Calculated properties

NiSnO3 in #161
functional: r²SCAN
remark: not the ground state
mean electron mass: 0.29 electron masses

Ag3AsSe4 in P-43m
functional: HSE
energy of formation: -0.11 eV per atom

Cs2RbInF6 in R-3
functional: GGA-PBEsol
volume: 20.9 Å³ per atom

AuPd2Al4 in #65
functional: optB88-vdW
density of states within about 0.2 eV of the Fermi level: 0.293 states/eV per atom